Crystal  Space group  System  Theory  Remark  Electron affinity [eV]  experiment
BaLa2HfO6  -  (001) film, about 9 Å thick (on the ordered crystal's own axes), with Y for the outermost La  DFT-PBEsol  -  1.5  -
GeSiO4(001) slab  P2_1, no. 4  film thickness 21.4 Å  PBE0@PBE  -  4.7  -
tetragonal ZrO2(100) slab  -  film thickness 5.4 Å  DFT (LDA)  -  2.5  ZrO2 (phase not stated): electron affinity = 2.07 eV
Cd2SeTe(11-20) slab  P3m1, no. 156  film thickness 8.8 Å  HSE06+D3(BJ)  -  3.6  -
Bi2S3  R-3m, no. 166  isolated sheet, 2 monolayers  HSE06@PBE  -  5.1  -
Li3Al2GaO6(010) slab  C2/m, no. 12  film thickness 12.8 Å  DFT-PBEsol  -  2.5  -
InSbTe3  R3m, no. 160  isolated sheet, 1 layer thick  PBE+D3(BJ)  doubtful  4.5  -
AsSbBr3I3  -  isolated sheet  MS2  doubtful  3.9  -
Ge2AsP  Cm, no. 8  isolated sheet, 2 monolayers  DFT (LDA)  doubtful  4.2  -
SnSi3(11-20) slab  R3m, no. 160  8.1 Å layer with hydrogen surface passivation  DFT (LDA)  -  3.7  -
La3SiI5  P-1  (010) surface, 8.7 Å film  DFT-r2SCAN  -  3.3  -
rutile-type SiO2(100) slab  -  film thickness 10.5 Å  HSE06@PBE  -  3.2  SiO2 (amorphous): electron affinity = 0.9 eV (298 K)
WMoS2Se2  Pm, no. 6  isolated sheet, 2 monolayers  rev-vdW-DF2  doubtful  5.2  -
ZrSSe  P3m1, no. 156  isolated sheet, 5 monolayers  DFT (LDA)  doubtful  5.7  -
galena (PbS)  Fm-3m, no. 225  (001) slab, film thickness 14.9 Å  WC  -  3.5  PbS (Fm-3m): electron affinity = 4.6 eV (300 K)
LiO4I  I41/a  sheet, 5 layers  PBE+D3(BJ)  -  6.8  -